Relaxed structures from a DFT study of these cases:
- a 2-atom Nb cluster on bare α-Al2O3(0001)
- a single Nb adatom on bare α-Al2O3(0001)
- a 3-atom Nb cluster on bare α-Al2O3(0001)
- a 4-atom Nb cluster on bare α-Al2O3(0001)
- a 5-atom Nb cluster on bare α-Al2O3(0001)
- a 6-atom Nb cluster on bare α-Al2O3(0001)

They can include metastable forms and reference structures, such as a clean host or a free molecule. Learned potentials proposed many of the starting structures, and made any amorphous part.

A slab (Al56Nb4O84, net moment 2 μB), relaxed in r2SCAN+rVV10 with the first 35 atoms held:
144
Lattice="12.5758 0 0 -6.2879 10.891 0 0 0 25.3" pbc="T T F"
Al 0.001 0 2
Al 8.085 1.556 2
Al 3.594 3.112 2
Al -0.897 4.668 2
Al 7.187 6.224 2
Al 2.696 7.78 2
Al -1.796 9.336 2
O 11.002 0.59 2.137
O 1.299 1.069 2.137
O 3.871 1.453 2.137
O 6.511 2.146 2.137
O 9.383 2.625 2.137
O -0.621 3.009 2.137
O 2.019 3.702 2.137
O 4.892 4.181 2.137
O 7.464 4.565 2.137
O -2.472 5.258 2.137
O 0.401 5.737 2.137
O 2.972 6.121 2.137
O 5.612 6.814 2.137
O -4.091 7.293 2.137
O -1.519 7.677 2.137
O 1.121 8.369 2.137
O 3.994 8.848 2.137
O 6.565 9.233 2.137
O -3.37 9.925 2.137
O -0.498 10.404 2.137
O 2.074 10.789 2.137
Al 5.39 1.038 3.002
Al 0.899 2.593 3.002
Al 8.984 4.149 3.002
Al 4.492 5.705 3.002
Al 0.001 7.261 3.002
Al -4.49 8.817 3.002
Al 3.594 10.373 3.002
Al 2.697 0.525 3.287
Al 10.778 2.072 3.281
Al 6.287 3.628 3.288
Al 1.801 5.189 3.283
Al -2.695 6.738 3.273
Al 5.385 8.3 3.285
Al 0.904 9.854 3.287
O 4.259 0.049 4.309
O 6.784 0.557 4.29
O 9.597 0.929 4.281
O -0.213 1.621 4.277
O 2.302 2.118 4.287
O 5.094 2.482 4.291
O 7.865 3.173 4.29
O 10.378 3.669 4.254
O 0.617 4.041 4.263
O 3.378 4.73 4.285
O 5.885 5.222 4.278
O 8.683 5.613 4.282
O -1.113 6.294 4.256
O 1.408 6.787 4.28
O 4.206 7.158 4.281
O 6.974 7.838 4.281
O -3.09 8.353 4.285
O -0.277 8.714 4.277
O 2.493 9.402 4.276
O 5.015 9.895 4.296
O -4.779 10.267 4.289
Al -0.898 4.668 5.089
Al 0.002 0.027 5.196
Al 8.088 1.545 5.188
Al 3.588 3.117 5.191
Al 7.158 6.207 5.181
Al 2.704 7.79 5.185
Al -1.765 9.32 5.18
Al -4.501 8.82 5.503
Al 5.382 1.04 5.605
Al 0.904 2.597 5.608
Al 8.963 4.132 5.605
Al 4.481 5.705 5.597
Al 0.033 7.265 5.61
Al 3.598 10.371 5.598
O -0.637 3.218 6.439
O -2.289 5.155 6.387
O 0.217 5.615 6.427
O -1.518 7.89 6.436
O 8.377 0.105 6.492
O 11.19 0.475 6.489
O 1.111 0.975 6.471
O 3.864 1.658 6.507
O 6.683 2.039 6.487
O 9.213 2.52 6.465
O 2.183 3.607 6.493
O 4.704 4.09 6.498
O 7.472 4.809 6.478
O 2.978 6.332 6.484
O 5.784 6.694 6.475
O 8.312 7.245 6.493
O 1.319 8.278 6.454
O 3.821 8.755 6.487
O 6.637 9.405 6.536
O -0.711 10.296 6.49
O -3.287 9.737 6.609
Al -2.671 6.717 7.308
Al 2.674 0.559 7.546
Al 10.774 2.099 7.482
Al 6.312 3.637 7.507
Al 1.778 5.223 7.483
Al 5.377 8.283 7.516
Al 0.9 9.833 7.504
Al -0.911 4.662 7.58
Al -0.002 0.043 7.801
Al 8.094 1.591 7.773
Al 3.576 3.131 7.778
Al 7.195 6.202 7.789
Al 2.661 7.779 7.775
Al -1.748 9.305 7.81
Al -4.486 8.862 8.175
O -1.278 6.2 8.515
O 6.968 0.456 8.625
O 9.618 1.17 8.637
O -0.398 1.581 8.62
O 5.107 2.704 8.639
O 7.732 3.13 8.596
O -2.007 3.661 8.635
O 0.541 4.264 8.643
O 3.164 4.653 8.646
O 8.779 5.785 8.604
O 1.512 6.686 8.594
O 4.198 7.36 8.638
O 6.828 7.757 8.581
O -2.929 8.166 8.64
O -0.248 8.849 8.621
O 2.302 9.313 8.642
O 5.162 9.799 8.624
O -4.771 10.495 8.627
O -2.183 10.852 8.641
O 2.44 2.05 8.664
O 6.064 5.122 8.655
Al 5.394 1.045 8.795
Al 4.481 5.705 8.794
Al 3.591 10.393 8.778
Al 0.881 2.616 9.048
Al 8.963 4.123 9.325
Al 0.02 7.255 9.301
Nb -2.621 6.62 10.314
Nb -0.989 4.783 10.407
Nb 9.332 4.418 11.991
Nb -1.751 5.77 12.792

A slab (Al56Nb4O84, net moment 2 μB), relaxed in r2SCAN+rVV10 with the first 35 atoms held:
144
Lattice="12.5758 0 0 -6.2879 10.891 0 0 0 25.3" pbc="T T F"
Al 0.001 0 2
Al 8.085 1.556 2
Al 3.594 3.112 2
Al -0.897 4.668 2
Al 7.187 6.224 2
Al 2.696 7.78 2
Al -1.796 9.336 2
O 11.002 0.59 2.137
O 1.299 1.069 2.137
O 3.871 1.453 2.137
O 6.511 2.146 2.137
O 9.383 2.625 2.137
O -0.621 3.009 2.137
O 2.019 3.702 2.137
O 4.892 4.181 2.137
O 7.464 4.565 2.137
O -2.472 5.258 2.137
O 0.401 5.737 2.137
O 2.972 6.121 2.137
O 5.612 6.814 2.137
O -4.091 7.293 2.137
O -1.519 7.677 2.137
O 1.121 8.369 2.137
O 3.994 8.848 2.137
O 6.565 9.233 2.137
O -3.37 9.925 2.137
O -0.498 10.404 2.137
O 2.074 10.789 2.137
Al 5.39 1.038 3.002
Al 0.899 2.593 3.002
Al 8.984 4.149 3.002
Al 4.492 5.705 3.002
Al 0.001 7.261 3.002
Al -4.49 8.817 3.002
Al 3.594 10.373 3.002
Al 2.693 0.516 3.285
Al 10.778 2.074 3.287
Al 6.293 3.625 3.283
Al 1.793 5.186 3.286
Al -2.691 6.744 3.28
Al 5.392 8.305 3.279
Al 0.9 9.857 3.287
O 4.277 0.078 4.284
O 6.787 0.571 4.284
O 9.591 0.927 4.276
O -0.215 1.617 4.284
O 2.293 2.11 4.28
O 5.093 2.515 4.308
O 7.867 3.174 4.278
O 10.388 3.668 4.275
O 0.617 4.05 4.286
O 3.388 4.722 4.298
O 5.888 5.23 4.27
O 8.705 5.596 4.259
O -1.097 6.289 4.279
O 1.417 6.78 4.298
O 4.197 7.155 4.281
O 6.961 7.836 4.27
O -3.082 8.346 4.278
O -0.282 8.715 4.286
O 2.476 9.398 4.28
O 4.99 9.895 4.275
O -4.779 10.267 4.283
Al 7.207 6.212 5.12
Al 8.09 1.557 5.185
Al 3.556 3.09 5.189
Al -0.897 4.662 5.176
Al 2.699 7.801 5.194
Al -1.792 9.354 5.176
Al 6.279 10.887 5.182
Al 4.496 5.713 5.514
Al 5.399 1.053 5.601
Al 0.886 2.583 5.6
Al 8.99 4.126 5.615
Al 0.015 7.258 5.58
Al -4.496 8.836 5.608
Al 3.59 10.385 5.591
O 9.2 2.5 6.449
O 7.462 4.786 6.439
O -2.268 5.158 6.425
O 8.303 7.18 6.4
O 8.365 0.101 6.481
O 11.173 0.475 6.487
O 1.119 0.964 6.481
O 3.893 1.693 6.5
O 6.683 2.051 6.494
O -0.612 3.22 6.476
O 2.199 3.582 6.474
O 0.209 5.662 6.522
O 3.033 6.299 6.524
O 5.757 6.684 6.485
O -1.503 7.88 6.478
O 1.301 8.245 6.492
O 3.803 8.758 6.472
O 6.554 9.44 6.454
O -3.177 9.81 6.477
O -0.685 10.315 6.483
O 4.745 4.221 6.622
Al -2.697 6.734 7.329
Al 2.676 0.492 7.506
Al 10.763 2.086 7.494
Al 6.365 3.638 7.546
Al 1.777 5.161 7.522
Al 5.399 8.316 7.465
Al 0.897 9.865 7.484
Al 7.243 6.224 7.647
Al 8.103 1.586 7.774
Al 3.584 3.097 7.813
Al -0.95 4.648 7.776
Al 2.712 7.783 7.799
Al -1.835 9.327 7.773
Al -6.273 10.874 7.767
Al 4.499 5.66 8.209
O 8.777 5.751 8.488
O 6.845 7.746 8.545
O 6.971 0.457 8.627
O 9.607 1.132 8.637
O -0.402 1.512 8.628
O 2.453 1.991 8.645
O 7.742 3.121 8.612
O 10.501 3.558 8.587
O 0.586 4.242 8.64
O 3.183 4.635 8.621
O 1.576 6.669 8.631
O 4.26 7.33 8.584
O -2.981 8.182 8.63
O -0.299 8.912 8.618
O 2.297 9.306 8.639
O 5.175 9.767 8.637
O -4.762 10.431 8.612
O -2.195 10.858 8.638
O 5.134 2.708 8.651
O 6.126 5.227 8.692
O -1.348 6.207 8.673
Al 0.002 7.253 8.713
Al 5.396 1.041 8.778
Al 0.88 2.587 8.823
Al 3.602 10.37 8.784
Al 9.006 4.116 9.305
Al -4.531 8.86 9.288
Nb -3.254 6.688 10.377
Nb 6.891 6.737 10.59
Nb 8.093 4.658 11.884
Nb 8.287 6.663 12.869

A slab (Al56Nb4O84), relaxed in PBEsol with the first 35 atoms held:
144
Lattice="12.5758 0 0 -6.2879 10.891 0 0 0 25.3" pbc="T T F"
Al 0.001 0 2
Al 8.085 1.556 2
Al 3.594 3.112 2
Al -0.897 4.668 2
Al 7.187 6.224 2
Al 2.696 7.78 2
Al -1.796 9.336 2
O 11.002 0.59 2.137
O 1.299 1.069 2.137
O 3.871 1.453 2.137
O 6.511 2.146 2.137
O 9.383 2.625 2.137
O -0.621 3.009 2.137
O 2.019 3.702 2.137
O 4.892 4.181 2.137
O 7.464 4.565 2.137
O -2.472 5.258 2.137
O 0.401 5.737 2.137
O 2.972 6.121 2.137
O 5.612 6.814 2.137
O -4.091 7.293 2.137
O -1.519 7.677 2.137
O 1.121 8.369 2.137
O 3.994 8.848 2.137
O 6.565 9.233 2.137
O -3.37 9.925 2.137
O -0.498 10.404 2.137
O 2.074 10.789 2.137
Al 5.39 1.038 3.002
Al 0.899 2.593 3.002
Al 8.984 4.149 3.002
Al 4.492 5.705 3.002
Al 0.001 7.261 3.002
Al -4.49 8.817 3.002
Al 3.594 10.373 3.002
Al 2.7 0.521 3.287
Al 10.775 2.078 3.298
Al 6.291 3.631 3.296
Al 1.797 5.184 3.293
Al -2.695 6.738 3.296
Al 5.388 8.294 3.295
Al 0.901 9.858 3.3
O 4.271 0.051 4.29
O 6.794 0.556 4.3
O 9.593 0.927 4.303
O -0.229 1.629 4.286
O 2.292 2.11 4.266
O 5.113 2.482 4.265
O 7.873 3.181 4.293
O 10.377 3.672 4.29
O 0.6 4.056 4.294
O 3.377 4.739 4.271
O 5.897 5.226 4.285
O 8.695 5.618 4.304
O -1.113 6.287 4.297
O 1.398 6.793 4.296
O 4.216 7.162 4.28
O 6.981 7.842 4.291
O -3.076 8.339 4.294
O -0.276 8.709 4.294
O 2.471 9.389 4.316
O 5.004 9.883 4.312
O -4.787 10.258 4.287
Al 3.602 3.114 5.129
Al -0.01 0.022 5.184
Al 8.084 1.568 5.211
Al -0.923 4.66 5.208
Al 7.171 6.216 5.212
Al 2.723 7.766 5.197
Al -1.769 9.337 5.199
Al -4.488 8.8 5.521
Al 5.413 1.042 5.627
Al 0.88 2.6 5.612
Al 8.979 4.157 5.612
Al 4.511 5.7 5.633
Al 0.001 7.261 5.562
Al 3.578 10.368 5.626
O 1.098 0.943 6.429
O 3.866 1.671 6.418
O 2.203 3.585 6.426
O 4.71 4.05 6.447
O 2.967 6.352 6.438
O 8.349 0.102 6.525
O 11.186 0.46 6.498
O 6.687 2.058 6.497
O 9.2 2.543 6.523
O -0.609 3.245 6.507
O 7.478 4.788 6.51
O -2.296 5.144 6.509
O 0.232 5.657 6.522
O 5.806 6.711 6.469
O -1.472 7.868 6.522
O 3.797 8.746 6.519
O -3.234 9.793 6.5
O -0.708 10.298 6.491
O 8.314 7.265 6.552
O 1.22 8.202 6.625
O 6.68 9.397 6.619
Al 2.692 0.549 7.307
Al 1.833 5.175 7.349
Al 10.788 2.081 7.526
Al 6.251 3.65 7.519
Al -2.674 6.731 7.557
Al 5.371 8.244 7.574
Al 0.869 9.902 7.582
Al 3.583 3.098 7.688
Al 0.001 0.042 7.817
Al 8.032 1.564 7.817
Al -0.842 4.631 7.841
Al 7.144 6.204 7.834
Al 2.732 7.743 7.837
Al -1.782 9.373 7.821
Al -4.525 8.803 8.223
Al 0.041 7.297 8.41
O 2.4 1.951 8.508
O 3.222 4.699 8.463
O 4.081 0.067 8.596
O -0.388 1.564 8.623
O 6.009 5.11 8.642
O -1.247 6.189 8.64
O -2.933 8.264 8.616
O 6.884 0.494 8.685
O 9.585 1.152 8.663
O 5.042 2.721 8.697
O 7.649 3.096 8.681
O -1.995 3.558 8.695
Al 8.986 4.142 8.748
O 0.744 4.194 8.713
O 8.708 5.809 8.661
O 1.598 6.589 8.702
O 4.231 7.301 8.666
O 6.779 7.741 8.669
O -0.288 8.951 8.698
O 2.288 9.292 8.684
O 5.174 9.79 8.662
O -4.706 10.505 8.679
Al 3.589 10.377 8.804
Al 5.369 1.074 9.348
Al 0.87 2.509 9.37
Al 4.527 5.708 9.357
Nb 2.79 0.765 10.273
Nb 2.246 4.726 10.345
Nb 4.203 3.183 10.87
Nb 2.062 2.549 11.838

A slab (Al56Nb4O84), relaxed in rev-vdW-DF2 with the first 35 atoms held:
144
Lattice="12.5758 0 0 -6.2879 10.891 0 0 0 25.3" pbc="T T F"
Al 0.001 0 2
Al 8.085 1.556 2
Al 3.594 3.112 2
Al -0.897 4.668 2
Al 7.187 6.224 2
Al 2.696 7.78 2
Al -1.796 9.336 2
O 11.002 0.59 2.137
O 1.299 1.069 2.137
O 3.871 1.453 2.137
O 6.511 2.146 2.137
O 9.383 2.625 2.137
O -0.621 3.009 2.137
O 2.019 3.702 2.137
O 4.892 4.181 2.137
O 7.464 4.565 2.137
O -2.472 5.258 2.137
O 0.401 5.737 2.137
O 2.972 6.121 2.137
O 5.612 6.814 2.137
O -4.091 7.293 2.137
O -1.519 7.677 2.137
O 1.121 8.369 2.137
O 3.994 8.848 2.137
O 6.565 9.233 2.137
O -3.37 9.925 2.137
O -0.498 10.404 2.137
O 2.074 10.789 2.137
Al 5.39 1.038 3.002
Al 0.899 2.593 3.002
Al 8.984 4.149 3.002
Al 4.492 5.705 3.002
Al 0.001 7.261 3.002
Al -4.49 8.817 3.002
Al 3.594 10.373 3.002
Al 2.7 0.52 3.294
Al 10.775 2.078 3.305
Al 6.291 3.631 3.303
Al 1.796 5.188 3.302
Al -2.693 6.737 3.305
Al 5.386 8.294 3.304
Al 0.902 9.856 3.307
O 4.27 0.05 4.301
O 6.796 0.558 4.31
O 9.598 0.932 4.31
O -0.227 1.629 4.295
O 2.295 2.108 4.277
O 5.113 2.483 4.277
O 7.873 3.18 4.303
O 10.379 3.674 4.303
O 0.603 4.052 4.302
O 3.376 4.736 4.284
O 5.894 5.223 4.295
O 8.695 5.618 4.317
O -1.115 6.288 4.307
O 1.397 6.787 4.305
O 4.21 7.163 4.293
O 6.977 7.841 4.304
O -3.082 8.339 4.299
O -0.275 8.711 4.3
O 2.479 9.397 4.313
O 5.01 9.883 4.32
O -4.788 10.26 4.299
Al 3.602 3.111 5.142
Al -0.009 0.024 5.194
Al 8.089 1.567 5.219
Al -0.914 4.667 5.214
Al 7.167 6.213 5.221
Al 2.706 7.778 5.207
Al -1.77 9.326 5.2
Al -4.49 8.8 5.539
Al 5.415 1.038 5.639
Al 0.879 2.599 5.625
Al 8.983 4.157 5.633
Al 4.502 5.704 5.646
Al 0.007 7.265 5.62
Al 3.585 10.367 5.639
O 3.871 1.669 6.443
O 8.355 0.105 6.534
O 11.19 0.463 6.514
O 1.101 0.944 6.45
O 6.684 2.059 6.518
O 9.202 2.539 6.539
O -0.611 3.236 6.527
O 2.2 3.585 6.451
O 4.71 4.052 6.471
O 7.473 4.785 6.526
O -2.289 5.151 6.532
O 0.229 5.635 6.532
O 2.958 6.347 6.465
O 5.803 6.707 6.49
O -1.497 7.881 6.52
O 3.815 8.747 6.532
O -3.236 9.798 6.518
O -0.701 10.291 6.51
O 8.314 7.262 6.574
O 1.277 8.242 6.576
O 6.676 9.395 6.642
Al 2.693 0.549 7.327
Al 1.821 5.174 7.371
Al 10.786 2.077 7.541
Al 6.254 3.647 7.536
Al -2.669 6.733 7.556
Al 5.365 8.244 7.587
Al 0.883 9.881 7.564
Al 3.583 3.102 7.711
Al -0.003 0.037 7.836
Al 8.037 1.558 7.833
Al -0.841 4.631 7.848
Al 2.717 7.751 7.834
Al -1.779 9.358 7.818
Al 7.145 6.197 7.852
Al -4.524 8.796 8.276
O 2.403 1.953 8.545
O 3.214 4.701 8.506
O 4.087 0.054 8.617
O -2.924 8.258 8.648
O 6.89 0.475 8.693
O 9.585 1.141 8.691
O -0.389 1.559 8.651
O 5.039 2.709 8.73
O 7.656 3.089 8.713
O -1.996 3.56 8.72
O 6.008 5.107 8.671
O 8.71 5.803 8.684
O -1.262 6.172 8.702
O 4.216 7.305 8.682
O 6.775 7.732 8.697
O -0.287 8.942 8.729
O 2.287 9.289 8.711
O 5.171 9.792 8.696
O -4.71 10.5 8.708
O 0.734 4.198 8.75
O 1.593 6.61 8.751
Al 0.017 7.278 8.836
Al 8.986 4.141 8.851
Al 3.587 10.37 8.892
Al 5.382 1.053 9.365
Al 0.865 2.509 9.394
Al 4.53 5.722 9.383
Nb 2.795 0.745 10.32
Nb 2.261 4.71 10.414
Nb 4.235 3.168 10.916
Nb 2.063 2.527 11.897

A slab (Al56Nb4O84, net moment 2 μB), relaxed in PBEsol with the first 35 atoms held:
144
Lattice="12.5758 0 0 -6.2879 10.891 0 0 0 25.3" pbc="T T F"
Al 0.001 0 2
Al 8.085 1.556 2
Al 3.594 3.112 2
Al -0.897 4.668 2
Al 7.187 6.224 2
Al 2.696 7.78 2
Al -1.796 9.336 2
O 11.002 0.59 2.137
O 1.299 1.069 2.137
O 3.871 1.453 2.137
O 6.511 2.146 2.137
O 9.383 2.625 2.137
O -0.621 3.009 2.137
O 2.019 3.702 2.137
O 4.892 4.181 2.137
O 7.464 4.565 2.137
O -2.472 5.258 2.137
O 0.401 5.737 2.137
O 2.972 6.121 2.137
O 5.612 6.814 2.137
O -4.091 7.293 2.137
O -1.519 7.677 2.137
O 1.121 8.369 2.137
O 3.994 8.848 2.137
O 6.565 9.233 2.137
O -3.37 9.925 2.137
O -0.498 10.404 2.137
O 2.074 10.789 2.137
Al 5.39 1.038 3.002
Al 0.899 2.593 3.002
Al 8.984 4.149 3.002
Al 4.492 5.705 3.002
Al 0.001 7.261 3.002
Al -4.49 8.817 3.002
Al 3.594 10.373 3.002
Al 2.697 0.524 3.299
Al 10.779 2.071 3.292
Al 6.287 3.628 3.3
Al 1.801 5.19 3.295
Al -2.696 6.738 3.286
Al 5.385 8.3 3.297
Al 0.904 9.853 3.299
O 4.258 0.051 4.319
O 6.784 0.556 4.3
O 9.6 0.929 4.29
O -0.215 1.622 4.288
O 2.303 2.115 4.297
O 5.096 2.483 4.302
O 7.863 3.174 4.299
O 10.377 3.666 4.263
O 0.62 4.04 4.273
O 3.376 4.732 4.296
O 5.882 5.22 4.288
O 8.684 5.613 4.291
O -1.113 6.297 4.265
O 1.408 6.785 4.289
O 4.206 7.159 4.291
O 6.972 7.838 4.29
O -3.091 8.351 4.292
O -0.275 8.715 4.285
O 2.492 9.404 4.285
O 5.014 9.894 4.306
O -4.777 10.268 4.298
Al -0.899 4.667 5.101
Al 0.003 0.026 5.208
Al 8.09 1.545 5.202
Al 3.588 3.119 5.205
Al 7.158 6.207 5.195
Al 2.702 7.791 5.199
Al -1.765 9.319 5.193
Al -4.501 8.82 5.515
Al 5.383 1.041 5.617
Al 0.904 2.596 5.622
Al 8.962 4.132 5.619
Al 4.481 5.707 5.609
Al 0.032 7.264 5.625
Al 3.599 10.371 5.61
O -2.288 5.154 6.399
O 0.219 5.611 6.442
O 8.381 0.104 6.514
O 11.189 0.474 6.51
O 1.112 0.973 6.491
O 3.864 1.656 6.528
O 6.681 2.04 6.508
O 9.214 2.519 6.482
O -0.637 3.214 6.46
O 2.183 3.606 6.513
O 4.704 4.095 6.52
O 7.473 4.81 6.498
O 2.977 6.331 6.505
O 5.781 6.694 6.497
O 8.311 7.246 6.514
O -1.518 7.894 6.452
O 1.319 8.277 6.471
O 3.822 8.758 6.509
O -0.708 10.299 6.51
O 6.636 9.404 6.553
O -3.287 9.736 6.627
Al -2.67 6.716 7.333
Al 10.772 2.101 7.51
Al 6.315 3.64 7.535
Al 1.775 5.226 7.508
Al 5.378 8.282 7.543
Al 0.901 9.832 7.53
Al 2.674 0.554 7.572
Al -0.915 4.663 7.605
Al 0.001 0.038 7.825
Al 8.096 1.594 7.799
Al 3.576 3.131 7.802
Al 7.2 6.201 7.82
Al 2.658 7.78 7.803
Al -1.747 9.301 7.836
Al -4.485 8.857 8.187
O -1.281 6.203 8.527
O 7.73 3.133 8.63
O 8.789 5.791 8.642
O 1.509 6.685 8.626
O 6.824 7.756 8.615
O 6.977 0.451 8.657
O 9.621 1.182 8.672
O -0.407 1.571 8.657
O 2.448 2.042 8.703
O 5.109 2.715 8.672
O -1.997 3.658 8.675
O 0.541 4.277 8.682
O 3.152 4.648 8.679
O 6.072 5.118 8.691
O 4.198 7.37 8.673
O -2.924 8.159 8.675
O -0.246 8.856 8.655
O 2.293 9.31 8.678
O 5.17 9.791 8.658
O -4.767 10.493 8.661
O -2.192 10.847 8.673
Al 5.394 1.046 8.772
Al 4.48 5.704 8.771
Al 3.591 10.394 8.753
Al 0.878 2.617 9.043
Al 0.01 7.253 9.342
Al 8.966 4.122 9.377
Nb -2.597 6.62 10.332
Nb -0.989 4.796 10.43
Nb 9.356 4.431 11.993
Nb -1.739 5.779 12.811

A slab (Al56Nb4O84, net moment 2 μB), relaxed in rev-vdW-DF2 with the first 35 atoms held:
144
Lattice="12.5758 0 0 -6.2879 10.891 0 0 0 25.3" pbc="T T F"
Al 0.001 0 2
Al 8.085 1.556 2
Al 3.594 3.112 2
Al -0.897 4.668 2
Al 7.187 6.224 2
Al 2.696 7.78 2
Al -1.796 9.336 2
O 11.002 0.59 2.137
O 1.299 1.069 2.137
O 3.871 1.453 2.137
O 6.511 2.146 2.137
O 9.383 2.625 2.137
O -0.621 3.009 2.137
O 2.019 3.702 2.137
O 4.892 4.181 2.137
O 7.464 4.565 2.137
O -2.472 5.258 2.137
O 0.401 5.737 2.137
O 2.972 6.121 2.137
O 5.612 6.814 2.137
O -4.091 7.293 2.137
O -1.519 7.677 2.137
O 1.121 8.369 2.137
O 3.994 8.848 2.137
O 6.565 9.233 2.137
O -3.37 9.925 2.137
O -0.498 10.404 2.137
O 2.074 10.789 2.137
Al 5.39 1.038 3.002
Al 0.899 2.593 3.002
Al 8.984 4.149 3.002
Al 4.492 5.705 3.002
Al 0.001 7.261 3.002
Al -4.49 8.817 3.002
Al 3.594 10.373 3.002
Al 2.697 0.524 3.307
Al 10.778 2.071 3.3
Al 6.287 3.628 3.308
Al 1.801 5.19 3.302
Al -2.696 6.739 3.294
Al 5.385 8.3 3.306
Al 0.904 9.854 3.306
O 4.256 0.05 4.329
O 6.784 0.554 4.307
O 9.599 0.93 4.3
O -0.216 1.623 4.296
O 2.302 2.116 4.307
O 5.096 2.484 4.309
O 7.864 3.174 4.309
O 10.378 3.666 4.274
O 0.619 4.042 4.284
O 3.375 4.73 4.306
O 5.884 5.219 4.298
O 8.685 5.614 4.301
O -1.114 6.296 4.277
O 1.408 6.784 4.299
O 4.208 7.159 4.3
O 6.972 7.839 4.301
O -3.09 8.35 4.304
O -0.275 8.715 4.294
O 2.491 9.403 4.295
O 5.015 9.893 4.315
O -4.777 10.27 4.31
Al -0.899 4.668 5.118
Al 0.002 0.027 5.219
Al 8.087 1.544 5.212
Al 3.589 3.117 5.215
Al 7.159 6.209 5.207
Al 2.704 7.789 5.21
Al -1.764 9.32 5.204
Al -4.501 8.821 5.539
Al 5.383 1.04 5.637
Al 0.904 2.598 5.636
Al 8.963 4.131 5.632
Al 4.482 5.705 5.629
Al 0.032 7.264 5.639
Al 3.598 10.371 5.631
O -2.289 5.153 6.424
O 8.372 0.104 6.529
O 11.189 0.479 6.526
O 1.113 0.975 6.509
O 3.861 1.656 6.542
O 6.683 2.042 6.521
O 9.216 2.519 6.503
O -0.636 3.214 6.482
O 2.182 3.609 6.535
O 4.707 4.087 6.535
O 7.472 4.806 6.518
O 0.22 5.613 6.466
O 2.975 6.33 6.521
O 5.785 6.697 6.512
O 8.314 7.243 6.533
O -1.519 7.891 6.472
O 1.319 8.28 6.491
O 3.823 8.752 6.524
O -0.707 10.296 6.526
O 6.629 9.406 6.571
O -3.285 9.742 6.649
Al -2.668 6.714 7.359
Al 10.772 2.099 7.529
Al 6.312 3.636 7.548
Al 1.778 5.226 7.53
Al 0.901 9.835 7.546
Al 2.678 0.557 7.584
Al -0.913 4.663 7.636
Al 5.375 8.281 7.555
Al -0.004 0.04 7.842
Al 8.093 1.59 7.817
Al 3.58 3.132 7.822
Al 7.198 6.2 7.838
Al 2.66 7.779 7.823
Al -1.743 9.305 7.855
Al -4.483 8.86 8.258
O -1.277 6.205 8.563
O 6.822 7.754 8.644
O 6.973 0.455 8.688
O 9.617 1.175 8.701
O -0.406 1.573 8.684
O 2.452 2.044 8.726
O 5.109 2.708 8.702
O 7.728 3.128 8.652
O -2.004 3.658 8.702
O 0.542 4.269 8.716
O 3.161 4.65 8.71
O 6.069 5.12 8.719
O 8.785 5.788 8.67
O 1.513 6.685 8.655
O 4.198 7.366 8.701
O -2.92 8.165 8.707
O -0.244 8.857 8.679
O 2.299 9.312 8.705
O 5.166 9.794 8.687
O -4.771 10.502 8.69
O -2.186 10.848 8.704
Al 5.395 1.044 8.882
Al 4.482 5.706 8.881
Al 3.592 10.393 8.867
Al 0.884 2.611 9.087
Al 8.96 4.12 9.396
Al 0.015 7.258 9.373
Nb -2.605 6.623 10.395
Nb -0.991 4.788 10.495
Nb 9.329 4.407 12.048
Nb -1.77 5.768 12.897
